Calculated properties

GAM run on ordered BeZnS₀.₅Te₁.₅ (R3m, rhombohedral) finished: lowest zone-center optical phonon frequency (negative if imaginary) = 43.40 cm^-1
GGA-PBEsol run on CdMn3Se2Te2 (R3m), at 1 GPa (remark: not the ground state) finished: magnetic moment = 1.82 Bohr magnetons per atom